Computed values

Calculations on interstitial nickel in sapphire (alumina) (q = +2, S = 2/2, n_def = 1×10²⁰ cm⁻³, without phonon–carrier scattering, orientational average) with HSE06 (partly with r²SCAN force constants) + T-matrix and Boltzmann transport (remark: the same calculation in r2SCAN missed its lab check on dopants that give free carriers; the defect's scattering is probably a little low; leaves out scattering by the defect's spin or reorientation) yield a relative lowering of the 300 K lattice thermal conductivity of 22 % and a Δ(1/κ) at 300 K of 7.5 m K/kW.
With rev-vdW-DF2//r²SCAN+rVV10, we obtain for tetrakis(dimethylamido)hafnium adsorbed on a full inhibitor layer of methoxytrimethylsilane (bound by SiMe3(OMe) → SiC4H11O* + ½ H2; 2.7 per nm²), less one molecule per cell, on bare W(110) (1.48 nm² cell) (remark: not checked against measurements; its electronic state is in doubt) an E_ads of the molecule (negative = bound) of -0.96 eV.
Calculations on Mo(PhEt) adsorbed on Mo(110) precovered with 8.0 O per nm² (1.12 nm² cell, PhEt: ethylbenzene) with rev-vdW-DF2 (remark: this method missed its lab check on clean surfaces; it binds differently on the clean surface) yield a change in adsorption energy relative to the clean surface (positive = weaker binding) of 0.99 eV.
Calculations on Zn+Zr co-substituted rocksalt GaN (cation-site fractions: 16.7% Zn, 16.7% Zr) (σ = 0, single SQS configuration, Ga32Zn8Zr8N48) with DFT (LDA) (remark: the same calculation in r2SCAN+rVV10 missed its lab check) yield a relative energy with respect to the wurtzite phase of 504.5 meV per formula unit.
With PBEsol + Boltzmann transport with a constant mean free path, we obtain for Chevrel phase InMo6Se8 in R-3 (r2SCAN structure) (remark: the same calculation in r2SCAN missed its lab check) a n_H(295 K) from the magnitude of the mean Hall coefficient of 1.96 ×10²² cm⁻³ and a Hall mobility per nanometre of carrier mean free path (T = 295 K) of 0.750 cm²/Vs.
With RPBE-D3//r²SCAN+rVV10, we obtain for CF3COOH adsorbate on non-crystalline HfO2 with an areal density of 6.7 OH groups per nm² (adsorbed as the whole molecule, 0.84 per square nanometre) (remark: not checked against measurements; one small patch, and a learned potential made the glass; at best metastable, as a reacted form is lower in r2SCAN+rVV10; a bond of the surface opens) an adsorption energy (negative if bound) of -0.47 eV.
Calculations on diffusion of the W_Pt-Va_Pt complex in face-centered cubic platinum (path: the lowest for long-range travel) with DFT (PBEsol) (remark: a rival form or path lies close; it may have changed its form; this method missed its lab check) yield a minimum hopping barrier among orientations at ε_biaxial = +2% in the (111) plane of 2.772 eV.
With LC-ωPBE-D3(BJ)/SMD//B3LYP-D4, we obtain for the aqueous cleavage of the Si-O bond of Si(OH)-O at a bridgehead of the cage Si(OSiH2O)3SiH (a cluster model of SiO2) by HF with H3O⁺ (3 further explicit waters, etchant at 1 mol/L, its parts already together, associative path) (remark: this method missed its lab check) an overall free-energy barrier ΔG‡ (25 °C, largest climb from the reactants or any earlier minimum) of 73.8 kJ mol⁻¹ and a log10 of the Eyring rate constant per bond (s⁻¹) at 25 °C and 1 M preassociated etchant of -0.1.
With DFT (PBEsol), we obtain for fluorine hopping between interstitial positions in beta-gallium oxide in C2/m, no. 12 (path: the lowest for long-range travel along one line, charge -1) (remark: not checked against measurements) a migration energy of 0.44 eV, a migration volume (positive if pressure raises the barrier) of -2.1 Å³, a dE_m/dε for in-plane biaxial strain, (001) plane (ε > 0 in tension) of 22 meV/% and a strain sensitivity of the diffusion (migration) barrier, ∂E_m/∂ε, uniaxial stress along [100], tension positive of 58 meV/%.
Calculations on a C atom (in C10H24N3W; bonded to 3 H and N; one of 2 alike) of the adsorbed product of the step O-H* + W(NtBu)2(NMe2)2 → O-W(NtBu)2(NMe2)* + HNMe2 on α-cristobalite SiO2(101) with 4.9 single silanols per nm² (coverage 0.61 per nm²) with HSE06 ΔSCF on r²SCAN+rVV10 geometries (remark: not checked against measurements; the product may have lower forms) yield a core-level C 1s binding-energy shift (relative to C bonded to 3 H and N in gaseous W(NtBu)2(NMe2)2) of 0.36 eV.
Calculations on gaseous WCp (name: (cyclopentadienyl)tungsten) with ωB97M-V//ωB97X-D3(BJ) (remark: a ground state's spin is unsure; a structure keeps a stray imaginary mode) yield a W 6s character of the orbital vacated on vertical ionization of 75 %, a W 5d character of the orbital vacated on vertical ionization of 8 %, a C 2p character of the orbital vacated on vertical ionization of 4 %, a share of the vertical-ionization hole orbital not accounted for by the isolated atoms' occupied shells of 10 % and a r.m.s. radius of the orbital that loses an electron on vertical ionisation of 1.9 angstrom.
With r²SCAN+rVV10, we obtain for the ligand transfer F* + HI → I* + HF, which hands I to a top Zr atom (originally bonded to 6 F) on β-phase ZrF4(100) (1.54 nm² surface cell) a ΔZPE of activation from the adsorbed state of -0.06 eV, a zero-point correction to the apparent activation barrier, measured from the separated reactants of 0.00 eV, a zero-point correction to the adsorption energy before reaction of 0.06 eV and a zero-point vibrational energy correction to the overall reaction energy, separated reactants to separated products of 0.07 eV.
Calculations on t-HfO2:Ba (P42/nmc) with 9.38% Ba on the cation sublattice and 4.69% charge-compensating V_O on the O sublattice (σ = 0, single SQS configuration, Hf29Ba3O61) with DFT (LDA) (remark: the same calculation in r2SCAN+rVV10 missed its lab check; a more distorted form of the stress-free polar phase is lower; the tetragonal cell is distorted, and is tetragonal only on average) yield a relative energy (polar Pca2_1 phase = 0) of -72.0 meV per formula unit.
With scalar-relativistic r²SCAN, we obtain for an isolated pair of neutral Ca and Sb atoms (lowest electronic state found) an E(HOMO) at a distance of 2 Å of -4.03 eV, an E(HOMO) at a distance of 2.2 Å of -3.83 eV, an E(HOMO) at a distance of 2.4 Å of -3.94 eV and an E(HOMO) at a distance of 2.6 Å of -3.71 eV.
Calculations on an O atom (bonded to 1 In and 2 Ga; 2.64 Å from the defect) at interstitial H (charge -1; as H on metal; nearest metals Ga at 1.7 Å, In at 2.3 Å, Ga at 2.5 Å, In at 2.8 Å and In at 3.1 Å) in amorphous In-Ga oxide (In:Ga = 1:5) with DFT (r2SCAN) (remark: such values missed their lab check; a learned potential made the glass; usually not the lowest form at this charge) yield a ¹⁷O quadrupole coupling C_Q (eQV_zz/h) of 4.07 MHz and an electric-field-gradient (EFG) asymmetry η of 0.42.
Calculations on K on Ta's site in amorphous Ta36Si14N50 (mean over sites) with DFT (r2SCAN) (remark: not checked against measurements; a learned potential made the glass; only 1 site gave a value) yield a substitution energy with bulk K and bulk Ta as reference states of 2.90 eV.